First-principles data

## CaPuGe2O7 (C2)
r²SCAN results
net magnetic moment: 0.4 μB per atom